Simulation summary

Compound	Space group	Case	Method	Remark	Result
indium grain-boundary diffusion along the CSL Σ5 (210)[001] symmetric tilt boundary in face-centred cubic iridium	-	-	DFT (PBEsol)	the same calculation in r2SCAN missed its lab check	activation energy including any defect formation (along [001]) 3.31 eV; activation energy including any defect formation (along [1-20]) 3.46 eV; activation energy in the easiest direction minus the bulk's -0.97 eV; activation energy in the easiest direction minus the bulk's, plus the segregation energy -2.15 eV
gaseous In(CH2tBu)Cl2	-	name: dichloro(neopentyl)indium	binary-encounter-Bethe (BEB) theory on G0W0 levels//ωB97X-D3(BJ)	this method missed its lab check	peak total electron-impact ionization cross section 25.2 Å²
Nb(110) (clean surface)	-	ordered monolayer of the thiol C4H10S (R-SH → RS* + ½ H2, R = butyl), Γ = 5.21 molecules nm⁻², 2/cell	rev-vdW-DF2	this kind of calculation missed its lab check; such changes were mostly too negative	change in work function on coating -2.31 eV
Ga3AlP4	P-43m	Ta on Al's site, an ordered alloy	DD-RSH-CAM	-	highest stable charge 2 e
freestanding (110)-oriented film of rocksalt GaN (Fm-3m, 12 cation layers thick)	-	adsorbate-free	LDA on r²SCAN+rVV10 geometries	not checked against measurements; the film's outer layers changed phase; it may have no barrier to the lower form; only metastable	excess energy per surface area (mean of both faces, relative to the crystal) 1.462 J/m²
gaseous SnCl3(OCH2CF3)	-	name: trichloro(2,2,2-trifluoroethoxo)tin	G0W0@ωB97X-D3(BJ)//ωB97X-D3(BJ)	not checked against measurements	binding energy of occupied level 2 (counted from the highest, with levels of like energy grouped) 12.2 eV; binding energy of occupied level 3 (counted from the highest, with levels of like energy grouped) 12.4 eV; binding energy of occupied level 4 (counted from the highest, with levels of like energy grouped) 12.8 eV; binding energy of occupied level 5 (counted from the highest, with levels of like energy grouped) 13.1 eV; binding energy of occupied level 6 (counted from the highest, with levels of like energy grouped) 14.2 eV; binding energy of occupied level 7 (counted from the highest, with levels of like energy grouped) 14.3 eV
the gas-phase protolysis B(CH3)(OCH3)2 + CH3OH → B(OCH3)3 + CH4	-	-	r²SCAN-D4//ωB97X-D3(BJ)	-	reaction enthalpy at 298 K -126.9 kJ/mol
wurtzite ZnO alloyed with Na and Al at 4.17% and 4.17% of the cation sites, respectively	-	stress-free, one Zn₄₄Na₂Al₂O₄₈ SQS, homogeneous ferroelectric reversal along the path through the layered-hexagonal nonpolar reference	DFT-LDA	not checked against measurements	switching barrier 107.4 meV per formula unit; energy of the reversed state relative to the start, with the dopants left in place 1.5 meV per formula unit; spontaneous polarization (half the charge switched along c) 87.8 μC/cm²
monoclinic ZrO2	P21/c	C on O's site next to Sr on Zr's site, charge -1, spin 1/2, on the O site with 3 Zr at a mean 2.09 Å, about C1 symmetry, nucleus: Sr with 6 O at 2.29 to 2.50 Å, part of the defect, 2.9 Å from the atom with the most spin	hybrid DFT (HSE06)	-	quadrupole coupling eQVzz/h of ⁸⁷Sr 67.6 MHz; field-gradient asymmetry η 0.34; net spin on the atom (in its Voronoi cell) 0.003 electrons; net s spin on the atom (in its PAW sphere) -0.001 electrons; net d spin on the atom (in its PAW sphere) 0.001 electrons
α-cristobalite SiO2(101) with 4.9 single silanols per nm²	-	C atom (in C4H12NO3Si; bonded to 3 H and C; one of 3 alike) of the adsorbed product of the step O-SiH2(NHtBu)* + O3 → O-SiH(NHtBu)(OOOH)* (earlier: SiH2(NHtBu)2 binds at O-H and loses NHtBu as tBuNH2), coverage 0.61 per nm²	PBEsol ΔSCF on r²SCAN+rVV10 geometries	its lab check passed, but had no case like this; the product may have lower forms	core-level C 1s binding energy (from the vacuum level of the adsorbate-free surface, calibrated to one measured line) 290.22 eV
non-crystalline In–Ga–Zn oxide with [In]:[Ga]:[Zn] = 4:1:1	-	Zn atom (bonded to 5 O at 1.99 to 2.23 Å), quenched sample no. 5, free of defects	LAK on r²SCAN geometries	such values missed their lab check; a learned potential made the glass; the sign means little, as η is near 1	quadrupole coupling C_Q of ⁶⁷Zn 8.6 MHz
bare wurtzite ZnO(101̄0)	-	ordered monolayer of the carboxylic acid C7H6O2 (R-COOH → RCOO* + H*, R = phenyl, H* on a surface anion), Γ = 3.98 molecules nm⁻², 2/cell	r²SCAN+rVV10 on rev-vdW-DF2 geometries	not checked against measurements	reaction energy per molecule (from the uncoated surface and the gas, negative if favourable) -2.59 eV